Simulation summary

Calculations on SrMgF₄ (space group #36) with r2SCAN+U, scaled to measurement yield an Eem(Mn²⁺) from r²SCAN+U of 1.95 eV. With r2SCAN+U, scaled to measurement, we obtain for Mg₂ZnCl₆ (space group #8) an Eem(Mn²⁺) from r²SCAN+U of 1.86 eV. With r2SCAN+U, scaled to measurement, we obtain for MgInCl₃ (space group #62) an Eem(Mn²⁺) from r²SCAN+U of 1.78 eV. Calculations on MgZnCl₄ (space group #82) with r2SCAN+U, scaled to measurement yield an Eem(Mn²⁺) from r²SCAN+U of 2.33 eV.